Calculated properties

L12 PtNi3 (Pm-3m, no. 221) by DFT (PBE) => N(E) within ~0.2 eV of E_F 1.635 states/eV per atom, Fermi velocity averaged over the Fermi surface 2.508 10⁵ m/s, spin polarisation near the Fermi level -67.39 %, G_VRH 90.83 GPa, VRH Young's modulus 237.3 GPa, elastic modulus C11 282.4 GPa
Ta3NbCN3 (Cm, no. 8), P = 3 GPa by DFT (PBEsol) => N(E) within ~0.2 eV of E_F 0.306 states/eV per atom
Nb4TaN5 (P-6m2), +1% uniaxial strain along [0001] by DFT (PBE) => N(E) within ~0.2 eV of E_F 0.088 states/eV per atom
ordered Ta0.75Nb0.25P (Pmmm, no. 47) by revTPSS => N(E) within ~0.2 eV of E_F 0.636 states/eV per atom